cubic Co₃FeN₄ [P4̄3m] was studied in DFT (LDA) (remark: doubtful: the cell and its end members may not have kept one structure), where its mixing energy relative to CoN and FeN in the F4̄3m structure equals -15.34 meV per atom.

Within RPA@r2SCAN, Fe3CoN4 [P-43m] is found to have a mixing energy relative to CoN and FeN in the F4̄3m structure of -20.66 meV per atom.

FeCoN2 [P-4m2] was studied in rSCAN (remark: doubtful: it includes the strain energy of another functional's geometry), where its mixing energy relative to CoN and FeN in the F4̄3m structure equals -18.74 meV per atom.